Relaxed structures from a DFT study of the reaction Rh(CH2CHCH2)(CO)2* → Rh(CH2CHCH)(CO)2* + H* on Al/Rh-terminated RhAl(110) precovered with 5.9 CH3 per nm²

They can include metastable forms and reference structures, such as a clean host or a free molecule. Learned potentials proposed many of the starting structures, and made any amorphous part.

A slab (Al32C6H18Rh32), relaxed in rev-vdW-DF2 with the first 32 atoms held:
88
Lattice="10.3569 0 0 -3.4523 9.7646 0 0 0 25" pbc="T T F"
Rh 0.863 1.221 6
Al 3.452 1.221 6
Rh 6.042 1.221 6
Al 8.631 1.221 6
Al 0 3.662 6
Rh 2.589 3.662 6
Al 5.178 3.662 6
Rh 7.768 3.662 6
Rh -0.863 6.103 6
Al 1.726 6.103 6
Rh 4.315 6.103 6
Al 6.905 6.103 6
Al -1.726 8.544 6
Rh 0.863 8.544 6
Al 3.452 8.544 6
Rh 6.042 8.544 6
Al 0 0 8.114
Rh 2.589 0 8.114
Al 5.178 0 8.114
Rh 7.768 0 8.114
Rh -0.863 2.441 8.114
Al 1.726 2.441 8.114
Rh 4.315 2.441 8.114
Al 6.905 2.441 8.114
Al -1.726 4.882 8.114
Rh 0.863 4.882 8.114
Al 3.452 4.882 8.114
Rh 6.042 4.882 8.114
Rh -2.589 7.324 8.114
Al 0 7.324 8.114
Rh 2.589 7.324 8.114
Al 5.179 7.324 8.114
Rh 0.876 1.207 10.205
Rh 6.01 1.246 10.186
Al 8.634 1.214 10.241
Rh 2.588 3.66 10.188
Rh 7.761 3.665 10.206
Rh -0.841 6.08 10.187
Al 1.734 6.104 10.242
Rh 4.323 6.09 10.183
Al 6.907 6.108 10.217
Rh 0.863 8.546 10.169
Al 3.459 8.556 10.249
Rh 6.04 8.558 10.21
Al 3.44 1.224 10.261
Al 0.001 3.643 10.284
Al 5.181 3.682 10.273
Al -1.747 8.549 10.27
Rh 2.574 7.338 12.231
Rh 7.725 7.294 12.225
Rh 7.768 0.036 12.263
Rh 9.486 2.351 12.274
Rh 6.05 4.992 12.284
Al -0.013 7.341 12.34
Rh -0.873 9.759 12.307
Al 5.161 0.001 12.351
Al 1.691 2.441 12.369
Rh 4.31 2.482 12.354
Al 6.855 2.473 12.371
Al -1.69 4.861 12.38
Rh 0.87 4.927 12.362
Al 3.445 4.882 12.374
Al 5.123 7.391 12.37
Al -3.42 9.7 12.951
C 7.951 1.885 14.12
C 7.508 5.454 14.141
C -0.169 9.179 14.325
H 7.818 0.869 14.534
H 8.95 2.234 14.462
C 4.389 2.567 14.521
C 1.092 4.858 14.532
H 6.541 5.093 14.548
H 7.639 6.487 14.511
H 7.215 2.529 14.639
H 8.284 4.844 14.645
H 0.884 9.366 14.605
H -0.384 8.148 14.664
H 2.66 0.087 14.928
H 5.053 1.78 14.906
H 3.384 2.386 14.928
H 4.746 3.536 14.896
H 1.893 4.19 14.879
H 0.145 4.488 14.948
H 1.294 5.86 14.932
C 6.858 9.455 14.957
H -2.796 8.671 15.28
H 5.852 9.155 15.294
H 0.229 0.62 15.486
